Simulation summary

La2Pt4ZnSb3 [P-4m2] by r²SCAN => CIELAB lightness L* 73, CIELAB a* 1, b* value 2, C* 2
TiRuRhSb [I-4m2] by r²SCAN => CIELAB lightness L* 79, CIELAB a* 0.00, b* value -5, C* 5